Q: What does r2SCAN give for a neutral O vacancy in B12 Ce1 In9 O36 Sc2 (space group P3)?
A: The M$_{tot}$(with vacancy) − M$_{tot}$(pristine) is 0.00 μ_B.

Q: What does r2SCAN+U give for a neutral O vacancy in NiTa2O6 (space group Pbcn)?
A: The M$_{tot}$(with vacancy) − M$_{tot}$(pristine) is 0.64 μ_B.